Simulation summary

Within r2SCAN-D4/SMD//B3LYP-D4, the aqueous cleavage of the Si-F bond of Si(OSiH3)3-F (a cluster model of fluorinated SiO2) by acid hydrolysis with H3O⁺ (3 further explicit waters, etchant at 1 mol/L, associative path) (remark: this method missed its lab check; probably too high, as the hydronium must stay beside the bond) is found to have a Gibbs energy barrier at 25 °C (largest rise from the reactants or any minimum reached first) of 103.1 kJ/mol and a log10 of the Eyring rate per bond in s⁻¹ (25 °C, 1 mol/L of etchant) of -5.3.
Within harmonic transition-state theory on RPBE//rev-vdW-DF2, the reaction Mo(NH)F2* → MoNF2* + H* on Mo/N-terminated β-Mo2N(001) (remark: the barrier may be too low, as DFT didn't follow the whole path) is found to have a log10 of the forward rate constant in s⁻¹ (200 °C) of 0.7, a log10 of the forward rate constant in s⁻¹ (300 °C) of 2.8, a log10 of the forward rate constant in s⁻¹ (400 °C) of 4.3 and a log10 of the backward rate constant in s⁻¹ (300 °C, per site at unit coverages) of 3.9.
Within r2SCAN meta-GGA, wurtzite Al0.75Sc0.25N:Zr with 12.5% cation-site substitution and 4.17% of cation sites vacant for charge compensation (stress-free, one quasi-random Al28Sc12Zr6N48 cell, single domain) (remark: the same calculation in r2SCAN+rVV10 missed its lab check) is found to have a piezoelectric constant d33 of 24.5 pm/V, a piezoelectric constant d31 of -8.1 pm/V, a piezoelectric constant d15 of -1.5 pm/V and a piezoelectric constant d33,f of a clamped film (along c) of 14.52 pm/V.
Within rev-vdW-DF2//r2SCAN+rVV10, the reaction [C4H9O3P]H* + MoCl5 → [C4H9O3P]MoCl4* + HCl at a full inhibitor layer of butylphosphonic acid (bound by BuPO3H2 + OH* → PC4H10O3* + H2O; 1.4 per nm²), less one molecule per cell, on a-WO3 with 4.1 OH/nm² (W native oxide model) (1.46 nm² cell) (remark: not checked against measurements; one patch of a glass that a learned potential made) is found to have a reaction energy (from the separated reactants to the separated products) of -0.03 eV.
the loss of one H atom from adsorbed BH2 to the Rh(111) surface, leaving BH* and H* was studied in optB88-vdW//rev-vdW-DF2 (remark: not checked against measurements), where its reaction energy (each species adsorbed separately) equals -0.18 eV.
Within rev-vdW-DF2, surface-bound SiICH3 on PtSi (011) in the b < a < c axis setting, Si-terminated is found to have a net Bader charge on the adsorbate of 0.36 e, a work function change on adsorption (one adsorbate per 1.58 nm²) of -0.48 eV and a highest harmonic wavenumber of the adsorbate of 3030 cm-1.
Within PBE0-D3(BJ)//ωB97X-D3(BJ), the gas-phase dissociative electron attachment e⁻ + InBr3(NCMe) → InBr2(NCMe)⁻ (as loosely held pieces) + Br (NCMe: acetonitrile) (remark: not checked against measurements) is found to have a thermochemical threshold energy at 0 K of 0.20 eV.
Within RPBE//rev-vdW-DF2, β-PdH (remark: not checked against measurements; counts from a falsely ferromagnetic state of an element; has imaginary modes) is found to have a harmonic enthalpy of formation at 298 K (from solid Pd and H2 gas at 1 bar) of -0.033 eV/atom.
Within harmonic transition-state theory on optB88-vdW//rev-vdW-DF2, the reaction Ir(PF3)4* → Ir(PF3)3* + PF3* on Al/Ir-terminated IrAl(110) (remark: the same calculation in rev-vdW-DF2 missed its lab check on barriers; the saddle is mainly another motion than the bond's breaking) is found to have a log10 of the forward rate constant in s⁻¹ (200 °C) of 11.2, a log10 of the forward rate constant in s⁻¹ (300 °C) of 11.4, a log10 of the forward rate constant in s⁻¹ (400 °C) of 11.5 and a log10 of the backward rate constant in s⁻¹ (300 °C, per site at unit coverages) of -8.8.
CH3C(CH)(CH3)NH2 adsorbed on the Co(0001) surface was studied in optB88-vdW//rev-vdW-DF2 (remark: the same calculation in rev-vdW-DF2 missed its lab check), where its formation energy (against CH4(g), NH3(g) and H2(g)) equals 2.42 eV.
Within HSE06 on r2SCAN geometries, sp²-bonded a-BN with one extra La atom (charge +1, mean over cells) (remark: not checked against measurements; the glass is a bond-switching model; charge or spin leaves the guest in some cells; a lower path may be missing) is found to have a barrier to migrate 10 Å from its lowest site of 4.08 eV.
the acid hydrolysis of the Si-O bond in the silicon oxynitride cluster model Si(NHSiH3)2(OH)-OSiH3 by aqueous H3O⁺ (3 further explicit waters, etchant at 1 mol/L, an alternative to the lowest path found, associative path) was studied in LC-ωPBE-D3(BJ)/SMD//B3LYP-D4 (remark: this method missed its lab check), where its Gibbs energy barrier at 25 °C (largest rise from the reactants or any minimum reached first) equals 72.4 kJ/mol.
Within r2SCAN+rVV10, the polar Pca2₁ phase of ZrO2 with 12.5 cat.% Y and F on 6.25% of anion sites (stress-free, one quasi-random Zr28Y4O60F4 cell, uniform polarization reversal through the tetragonal structure) (remark: the tetragonal structure is distorted) is found to have a volume per cation site (at the transition state) of 34.73 Å³ and a theoretical band gap (at the transition state) of 4.49 eV.
An In atom (bonded to 6 O; to 5 O without the defect; 3.96 Å from the defect) at an O vacancy holding one H (charge +1; as H on metal; the missing O was bonded to 1 In and 3 Zn; nearest metals Zn at 1.8 Å, In at 2.1 Å, Zn at 2.4 Å, Zn at 2.4 Å and In at 3.6 Å) in amorphous 5:1:6 indium-gallium-zinc oxide was studied in r2SCAN meta-GGA (remark: not checked against measurements; a learned potential made the glass; without the cell's charged background, about 0.2 eV higher per unit of positive charge; with the core hole its sign may differ), where its initial-state In 1s binding-energy shift (relative to its element's mean in the defect-free film) equals 0.22 eV and its initial-state In 1s binding-energy shift (relative to the same atom without the defect) equals -0.07 eV.
Within rev-vdW-DF2, the surface step CH3N(CH2)CH3* + O* → CH3N(CH)CH3* + OH* on the (110) face of tungsten (remark: not checked against measurements) is found to have a reaction energy (each species adsorbed separately) of 0.79 eV.
Within LAK ΔSCF on r2SCAN geometries, an O atom (of a hydroxyl; neighbours In at 2.16 Å (which has 5 O), In at 2.27 Å (6 O); H at 0.980 Å; 0.98 Å from the defect) at interstitial H (charge -1; as a hydroxyl; nearest metals In at 2.7 Å, In at 2.7 Å, In at 2.9 Å, In at 3.0 Å and Ga at 3.0 Å) in amorphous 3:1:1 indium-gallium-zinc oxide (remark: a learned potential made the glass; metals trap two of the electrons, and in HSE06 such forms are almost never as stable as charge +1; without the cell's charged background, about 0.2 eV higher per unit of positive charge) is found to have a core-level O 1s binding-energy shift (relative to its element's mean in the defect-free film) of 1.36 eV.
Within transition-state theory on PBE0-D3(BJ) with Lindemann falloff, the gas-phase reaction SiH3CH2CHCH2 → CH3CHCH2 + SiH2 (remark: the same calculation in ωB97M-V missed its lab check on main-group rates) is found to have a log10 of the rate constant in s⁻¹ (300 °C, in 100 Pa of N2) of -11.3.
an isolated pair of neutral Co and Y atoms (lowest electronic state found, head-on collision, by centre-of-mass energy) was studied in scalar-relativistic CCSD(T) (remark: not checked against measurements), where its distance of closest approach (at 100 eV) equals 0.996 Å, its distance of closest approach (at 300 eV) equals 0.796 Å, its distance of closest approach (at 1000 eV) equals 0.592 Å and its distance of closest approach (at 3000 eV) equals 0.4113 Å.
monoclinic (P21/c) HfO2 with Al on 12.5% of the cation sites and compensating vacancies on 3.12% of the O sites, with the dopants filling adjacent cation planes in turn, normal to the polar phase's a axis (stress-free, Hf28Al4O62 cell) was studied in HSE06 hybrid DFT (remark: not checked against measurements), where its shortest edge of the pseudocubic cell equals 5.113 Å, its middle edge of the pseudocubic cell equals 5.116 Å and its longest edge of the pseudocubic cell equals 5.257 Å.
the cleavage of the Si–O bond by aqueous HF2⁻ in the Si(OH)F2-OSiH3 cluster model of SiO2 (6 further explicit waters, etchant at 1 mol/L, associative path) was studied in PBE0-D3(BJ)/SMD//B3LYP-D4 (remark: this method missed its lab check; in ωB97M-V/SMD it lies below a neighboring minimum, so is no barrier from that side), where its Gibbs energy of the third transition state relative to the separated reactants (H transfer, 25 °C) equals 1.7 kJ/mol.
cleavage of the IrCl–Cl bond in gas-phase IrCl2 was studied in PBE0-D3(BJ)//ωB97X-D3(BJ) (remark: not checked against measurements), where its bond dissociation energy at 0 K equals 4.02 eV.
Within PBEsol on HSE06 geometries, the S–vacancy pair in diamond cubic Si (charge +1, spin 1/2, about Cs symmetry, nucleus: Si with 4 Si at 2.35 to 2.36 Å, 5.89 Å from the atom with the most spin) (remark: the isotropic part lacks core polarization) is found to have an isotropic ²⁹Si hyperfine coupling a of -13.2 MHz and an axial ²⁹Si hyperfine coupling b (A∥ = a + 2b) of -1.58 MHz.
Within HSE06 hybrid DFT, polar orthorhombic (space group No. 29) Hf0.5Zr0.5O2 co-substituted with La (6.25% of cation sites) and Ge (3.12% of cation sites) plus compensating O-site vacancies (1.56% of O sites) (stress-free, one quasi-random Zr15Hf14La2GeO63 cell, single domain, axis 1 the long one and 3 along the polarization as counted from fluorite) (remark: not checked against measurements) is found to have an elastic constant C11 of 295 GPa, an elastic constant C22 of 374 GPa, an elastic constant C33 of 376 GPa, an elastic constant C23 of 128 GPa, an elastic constant C13 of 98 GPa and an elastic constant C12 of 118 GPa.
Within PBE0-D3(BJ)//ωB97X-D3(BJ), the gas-phase reaction e + TaO(NH2)2 → NH2⁺ + TaO(NH2) + 2e (remark: not checked against measurements) is found to have a thermochemical threshold energy at 0 K of 15.71 eV.
Within RPBE ΔSCF on r2SCAN+rVV10 geometries, a B atom (bonded to 3 F, and to O of the surface) of intact adsorbed BF3 on Ir(111), with a quarter layer of O in fcc hollows (2×2) (coverage 0.98 per nm²) (remark: not checked against measurements; a bond of the surface opens) is found to have a core-level B 1s binding-energy shift (relative to B bonded to 3 F in gaseous BF3, after adding the adsorbate-free surface's work function) of -4.71 eV.
C in an interstitial position in orthorhombic Cu3Al in Pmmn, no. 59 (with the a axis shorter than b) was studied in RPBE + defect scattering theory (remark: not checked against measurements), where its residual resistivity in the dilute limit (averaged over directions) equals 11.4 μΩ cm per at.%.
Within DD-RSH-CAM, Al in an interstitial position in hexagonal BN is found to have a distance from the Al atom to its nearest neighbour, N (charge +3) of 2.07 Å, a distance from the Al atom to its nearest neighbour, N (charge +1) of 2.52 Å, a distance from the Al atom to its nearest neighbour, N (charge 0) of 2.12 Å and a distance from the Al atom to its nearest neighbour, B (charge -1) of 2.01 Å.
Within HSE06 hybrid DFT, a Mo-on-Al substitution in cubic AlSb in F-43m, no. 216 (remark: spin-orbit coupling matters here, and is left out; less sure for a partly filled d or f shell) is found to have a transition level above valence band (+1/0) of 0.61 eV, a transition level below conduction band (+1/0) of 1.15 eV, a transition level above valence band (0/-1) of 1.10 eV and a transition level below conduction band (0/-1) of 0.66 eV.
the gas-phase reaction TeEt2 + NH3 → TeEt(NH2) + C2H6 was studied in CCSD(T)//PBE0-D3(BJ) (remark: not checked against measurements; the barrier from the reactants' complex may be much higher), where its activation enthalpy at 298 K (one step, from separated reactants) equals 291.2 kJ/mol.
Within HSE06+rVV10 on r2SCAN+rVV10 geometries, Ti/1H-MoS2 monolayer with one upper-face S monovacancy (one Ti atom, no substrate) (where it lands from above, in a periodic sheet of 80 atoms) is found to have a highest filled level relative to the vacuum (on the atom's side) of -5.77 eV and a lowest empty level relative to the vacuum (on the atom's side) of -4.02 eV.
an adsorbed layer of atomic chlorine on MoSi2(110) (tetragonal phase, Mo/Si-terminated) (1.25 nm² cell) was studied in RPBE//rev-vdW-DF2 (remark: not checked against measurements), where its mean formation energy per adsorbate (0.8 per nm², against Cl2(g)) equals -1.96 eV, its mean formation energy per adsorbate (3.2 per nm², against Cl2(g)) equals -1.81 eV, its mean formation energy per adsorbate (5.6 per nm², against Cl2(g)) equals -1.70 eV, its mean formation energy per adsorbate (7.2 per nm², against Cl2(g)) equals -1.50 eV, its mean formation energy per adsorbate (8.8 per nm², against Cl2(g)) equals -1.35 eV and its mean formation energy per adsorbate (9.6 per nm², against Cl2(g)) equals -1.27 eV.
the reaction SiH2Cl2* → SiHCl2* + H* on Si-terminated ZrSi2(021) (axes c < a < b) was studied in harmonic transition-state theory on RPBE//rev-vdW-DF2 (remark: the reactant is unbound in this method, so this means little), where its log10 of the forward rate constant in s⁻¹ (200 °C) equals 11.0, its log10 of the forward rate constant in s⁻¹ (300 °C) equals 11.3 and its log10 of the forward rate constant in s⁻¹ (400 °C) equals 11.4.